Computed values

SiC (P63mc), F on C's site at the Si core of the Frank partial of vacancy type, 4H polytype, Burgers vector 1/4[0001], line along ⟨11-20⟩, fault plane (0001), lowest core structure found, one defect per 12.3 Å of line; r²SCAN (remark: this method missed its lab check in Si); binding energy to the dislocation (positive = attractive) for a mid-gap Fermi level, charge state 0 at the core and +1 in the bulk: 2.86 eV; E<sub>b</sub> to the dislocation (q = +1, E<sub>b</sub> > 0 attractive): 2.72 eV; E<sub>b</sub> to the dislocation (q = 0, E<sub>b</sub> > 0 attractive): 3.97 eV; E<sub>b</sub> to the dislocation (q = -1, E<sub>b</sub> > 0 attractive): 4.83 eV
Si (silicon) (Fd-3m), substitutional Rh on the Si site at a perfect 60° dislocation, Burgers vector 1/2⟨110⟩, line along ⟨110⟩, glide plane (111), core structure: glide set, with a 5/7 ring and its core atoms paired along the line, one defect per 15.4 Å of line; r²SCAN (remark: this method missed its lab check); defect–dislocation binding energy at E<sub>F</sub> = E<sub>V</sub> + 0.21 eV, positive for attraction: 0.89 eV; defect–dislocation binding energy at E<sub>F</sub> = E<sub>V</sub> + 0.34 eV, positive for attraction: 1.04 eV
GaAs (F-43m), interstitial Li at the Ga core of the 30° Shockley partial, Burgers vector 1/6⟨112⟩, line along ⟨110⟩, glide plane (111), core structure: glide set, with its core atoms paired along the line, one defect per 16.0 Å of line; HSE06 on r2SCAN geometries (remark: the same calculation in r2SCAN missed its lab check in Si; includes the potential of a charged line, which depends on the cell); E<sub>b</sub> to the dislocation (q = +1, E<sub>b</sub> > 0 attractive): 0.70 eV
InP (indium phosphide) (F-43m), Cu in an interstitial site at the In core of the perfect 60° dislocation, Burgers vector 1/2⟨110⟩, line along ⟨110⟩, glide plane (111), core structure: glide set, with a 5/7 ring and a single period, one defect per 16.7 Å of line; dielectric-dependent r2SCAN hybrid on r2SCAN geometries (remark: the same calculation in r2SCAN missed its lab check in Si; includes the potential of a charged line, which depends on the cell); E<sub>b</sub> to the dislocation (q = +1, E<sub>b</sub> > 0 attractive): 0.12 eV